Calculated properties

tetragonal Y₂IrAg [#123]
functional: r2SCAN
E_form: -0.62 eV per atom

tetragonal cadmium tetraiodomercurate [#115]
functional: r²SCAN+rVV10
energy separation between the two highest valence bands: 0.00 eV